crystal	symmetry	system	functional	N(E) within ~0.2 eV of EF [states/eV per atom]
Co2La2Ge2N	C2/m	(010) facet, 5.9 Å film	r2SCAN	0.849